DFT results

Compound & Case & Theory & Remark & XPS chemical shift of Hf 4f7/2 from the substrate component [eV] & Initial-state contribution to the substrate-referenced hafnium 4f7/2 binding-energy shift [eV] & Core-hole screening contribution to the Hf 4f7/2 BE shift relative to the substrate signal [eV] \\
\hline
clean (001)-oriented monoclinic HfO$_2$ surface & surface Hf atom (bonded to 4 O, and to O of the adsorbate; 0.9 Å below the adsorbate-free surface's top heavy atom) beside reacted Si(OEt)4 (split into C6H15O3Si (on Hf and O) and C2H5O (on Hf)), coverage 0.95 per nm² & r2SCAN ΔSCF on r2SCAN+rVV10 geometries & its lab check passed, but had no case like this; the surface is metastable, as it has a lower form; other products may be lower; less sure for a transition metal in a compound & 0.21 & 0.03 & 0.18 \\